Simulation summary

compound  symmetry  case  theory  remark  result
amorphous Si3N4 surface with 4.3 NH2 nm⁻² and 4.3 NH nm⁻²  -  reaction N-H* + Hf(OiPr)4 → N-Hf(OiPr)3* + iPrOH (Hf(OiPr)4 = tetraisopropoxohafnium) at a full inhibitor layer of acetylacetone (enol) (bound by Hacac + NH2* → C5H7O2* + NH3; 3.4 per nm²), 1.16 nm² cell, gas at 10 Pa  transition-state theory on optB88-vdW//r2SCAN+rVV10  not checked against measurements; crowded by its periodic images; from a constrained structure, not a true saddle; its edge-sharing tetrahedra may be unusually reactive; one patch of a glass that a learned potential made; the slab has a lower form; with estimated vibrations  Arrhenius activation energy of the surface reaction starting from the adsorbed state at 250 °C 5.63 eV; log10 of the surface reaction rate constant relative to the adsorbed state, k in s⁻¹, T = 250 °C -41.1
P21/c HfO2 co-doped with 12.5% Sc on the cation sublattice and 6.25% F on the anion sublattice  -  stress-free, one quasi-random Hf28Sc4O60F4 cell  DFT (PBEsol)  -  direction-averaged clamped-strain static permittivity 17.5; lowest eigenvalue of the clamped static dielectric tensor 14.9; middle eigenvalue of the static dielectric tensor at fixed strain 18.2; greatest principal value of the static relative permittivity tensor at zero strain change 19.3
dangling bond of C3≡Si• type near the Al2O3/4H-SiC(0001) interface  -  0.8 Å into the 4H-SiC from interface 1, the Si face, (0001), of 4H-SiC against Al2O3, total charge 0, reaction: Si• + H2 → Si-H + H  RPBE  one path at one site in one model; the same calculation in HSE06 missed its lab check  relative energy of the initial state (zero: separated neutral dangling bond and H2 gas molecule) 0.50 eV; ETS − E(DB⁰) − E(H2, gas) 1.15 eV; FS energy referenced to the separated reactants, neutral dangling bond and gas-phase H2 1.05 eV; reaction energy for infinitely separated reactants and products 0.88 eV
gaseous ZnHPh  -  name: hydrido(phenyl)zinc  B2GP-PLYP-D3(BJ)//ωB97X-D3(BJ)  not checked against measurements; the ion is at best metastable  adiabatic EA -0.25 eV; anion vertical electron detachment energy (VEDE) 0.55 eV
free pair of neutral rhenium and bismuth atoms  -  lowest electronic state found, relative to the separate atoms  scalar-relativistic PBE0  not checked against measurements; lacks spin-orbit coupling, which matters here  V(r = 1.2 Å) 154.7 eV; V(r = 1.3 Å) 102.0 eV; V(r = 1.4 Å) 67.87 eV; V(r = 1.5 Å) 45.50 eV; V(r = 1.6 Å) 29.68 eV; V(r = 1.8 Å) 11.18 eV
vacuum-separated HfO2 (100) slab containing 6 cation planes and constructed from the non-centrosymmetric orthorhombic structure (space group Pca2_1)  -  polar axis c, with 1 × (3 O replaced by 2 N) on each face per 25 Å² cell  r2SCAN+rVV10  not checked against measurements  average bond length d_avg in cation layer 1 from the surface (mean of both sides of the slab) 2.055 Å; average bond length d_avg in cation layer 2 from the surface (mean of both sides of the slab) 2.115 Å; average bond length d_avg in cation layer 3 from the surface (mean of both sides of the slab) 2.131 Å
amorphous In-Zn oxide (In:Zn = 1:1)  -  O atom (bonded to 2 In and 2 Zn; to 2 In and 3 Zn without the defect; 2.92 Å from the defect) at an O vacancy (charge +2; the missing O was bonded to 1 In and 3 Zn; nearest metals Zn at 2.0 Å, Zn at 2.2 Å, Zn at 2.5 Å, In at 2.6 Å and Zn at 3.4 Å)  r2SCAN meta-GGA  such values missed their lab check; a learned potential made the glass  ¹⁷O quadrupolar coupling constant C_Q 3.41 MHz; EFG tensor asymmetry 0.40
rock salt GaN with Ca on 12.5% of the cation sites and Hf on 12.5% of the cation sites  -  stress-free, one quasi-random Ga36Ca6Hf6N48 cell  r2SCAN+rVV10  the same calculation in HSE06 missed its lab check  calculated bandgap energy (counting any defect levels) 2.14 eV
Ta–ligand bond scission in Ta(CH3CH(CH2)CH3)I4* giving TaI4* + CH3CH(CH2)CH3* over Al-terminated Al3Ta(110)  -  -  optB88-vdW//rev-vdW-DF2  the same calculation in rev-vdW-DF2 missed its lab check  activation energy (Ea) relative to the adsorbed reactant state 0.13 eV
substitutional F at a site 3.0 Å below the Mo(100) surface  -  F relaxes off the site  rev-vdW-DF2  this method missed its lab check on pure metals  substitutional formation energy E_f (μ_F from gaseous HF minus 1/2 H2, μ_Mo from bulk solid Mo) 3.40 eV; segregation energy E_seg with respect to the same type of site at a depth of 4.6 Å (negative if this site is favoured) -0.62 eV
the aqueous cleavage of the Si-N bond of Si(OH)3-N(SiH3)2 (a cluster model of silicon nitride) by HF with H3O⁺  -  3 further explicit waters, etchant at 1 mol/L, its parts already together, associative path  r2SCAN-D4/SMD//B3LYP-D4  this method missed its lab check  ΔGRC relative to isolated reactants (T = 25 °C) 22.0 kJ mol⁻¹; Gibbs activation energy ΔG‡ of TS1 measured from the separate reactants (2 H transfers with formation of the Si-F bond, 25 °C) 56.9 kJ mol⁻¹; ΔG of the adduct intermediate with respect to the separate reactants at 25 °C 7.8 kJ mol⁻¹; free energy of the second transition state (Si–N bond breaking) relative to the isolated reactants at 25 °C 16.2 kJ mol⁻¹; relative free energy of the product complex (PC) at 25 °C, with the sum of the isolated reactants set to zero -29.0 kJ mol⁻¹
4H-SiC  P63mc  vacancy of C next to a vacancy of Si, 4H polytype, charge +1, spin 3/2, on the hexagonal site of C and the hexagonal site of Si, about C3v symmetry, nucleus: Si with 3 C at 1.86 to 1.87 Å, 3.27 Å from the atom with the most spin, mean of 3 alike  HSE06 hybrid DFT  a state with opposed spins is lower; not HSE06's ground state  spin-up minus spin-down electron count in the atom's Voronoi cell 0.011 electrons; Np↑ − Np↓ in the atom's PAW sphere 0.003 electrons
an extra H atom in amorphous TaN  -  mean over cells  r2SCAN on a learned potential's geometries  a learned potential made the glass; too high, as those sites weren't relaxed in DFT  median energy of its other sites above the most stable 1.36 eV
zinc-blende AlAs  -  arsenic vacancy defect, charge -1, atom: As with 4 Al at 2.44 to 2.48 Å, 4.0 Å from the defect  HSE06 ΔSCF on r2SCAN geometries  such values missed their lab check  As 3d core-electron binding energy shift (ΔCEBE) relative to the pristine lattice -0.44 eV
RuO4 on fully dehydroxylated α-quartz SiO2(0001), closed by siloxane bridges  -  coverage 0.70 per nm², intact  HSE06-D3//r2SCAN+rVV10  not checked against measurements  adsorption energy (negative if bound) -0.41 eV
third transition state in the aqueous cleavage of the Si-Si bond of SiH2(OH)-SiH3 (a cluster model of silicon) by HF2⁻  -  3 further explicit waters, etchant at 1 mol/L, associative path; at this point: H transfer  ωB97M-V/SMD//B3LYP-D4  -  intrinsic atomic orbital (IAO) charge on the Si center 1.44 e; intrinsic atomic orbital (IAO) charge of the departing silicon -0.17 e
the gas-phase reaction SnCl2(OiPr)2 → SnCl2(OiPr) + OiPr  -  -  a collision-limit estimate on r2SCAN-D4//PBE0-D3(BJ)  not checked against measurements  upper-limit estimate of log10(k∞ / s⁻¹) at T = 200 °C -10.5; upper-limit estimate of log10(k∞ / s⁻¹) at T = 300 °C -5.0; upper-limit estimate of log10(k∞ / s⁻¹) at T = 400 °C -1.2
InGaZnO4 in a low-density amorphous state at 4.75 g/cm³  -  O atom (bonded to 1 Ga and 2 Zn; 3.61 Å from the defect) at an O vacancy holding one H (charge +1; as H on metal; the missing O was bonded to 1 In and 2 Ga; nearest metals In at 2.0 Å, Ga at 2.7 Å, Ga at 2.9 Å, Zn at 3.2 Å and Zn at 3.3 Å)  r2SCAN meta-GGA  not checked against measurements; a learned potential made the glass; includes a lasting rearrangement of the glass; without the cell's charged background, about 0.2 eV higher per unit of positive charge; with the core hole its sign may differ  ΔEB(O 1s, initial state) with respect to the pristine-film O average 0.66 eV; O 1s binding energy shift without final-state effects, relative to the same atom in the absence of the defect 0.09 eV
wurtzite GaN with Zn on 12.5% of the cation sites and Sn on 12.5% of the cation sites  -  stress-free, one quasi-random Ga36Zn6Sn6N48 cell  HSE06 hybrid DFT  the same calculation in r2SCAN+rVV10 missed its lab check  ordinary component of the high-frequency dielectric tensor, E ⊥ c 5.42; ε∞ (E ∥ c) 5.61
wurtzite ZnO  -  aluminum atom occupying a zinc lattice site next to a magnesium atom occupying a zinc lattice site, charge +1  r2SCAN meta-GGA  such values missed their lab check  defect-induced change in the 1s binding energy of one oxygen atom 1.0 Å from the center of the defect (initial-state model, relative to the perfect crystal) 0.60 eV; defect-induced change in the 1s binding energy of one oxygen atom 2.0 Å from the center of the defect (initial-state model, relative to the perfect crystal) 0.76 eV; average change in oxygen 1s binding energy from its perfect-crystal value for 2 atoms 2.5 Å from the defect center (initial-state approximation) 0.12 eV; average change in oxygen 1s binding energy from its perfect-crystal value for 2 atoms 3.0 Å from the defect center (initial-state approximation) 0.76 eV; defect-induced change in the 1s binding energy of one oxygen atom 3.4 Å from the center of the defect (initial-state model, relative to the perfect crystal) 0.13 eV
the reaction CH2OH* → CH2* + OH* on Ir(211)  -  -  optB88-vdW//rev-vdW-DF2  the same calculation in rev-vdW-DF2 missed its lab check  activation energy (Ea) relative to the adsorbed reactant state 0.48 eV
bixbyite In2O3  #206  nitrogen interstitial, charge +3, C2 symmetry, atom: the defect's N, with 2 O as neighbours  r2SCAN meta-GGA  -  bond angle θ(O-N-O) 112 degrees
gaseous MoMeF4⁺  -  singlet, cation of: tetrafluoro(methyl)molybdenum  ωB97M-V//ωB97X-D3(BJ)  a ground state's spin is unsure  ΔE_elec(triplet − singlet) -0.01 eV
first intermediate in the aqueous cleavage of the Hf-O bond of HfF3-OSi(OH)3 (a cluster model of a silicate of Hf) by HF  -  3 further explicit waters, etchant at 1 mol/L, a path on which the metal first binds the new group; at this point: with the bond whole and a new group other than water on the metal  B3LYP-D4/C-PCM  -  Hf–O_LG distance (LG: leaving group) 2.056 Å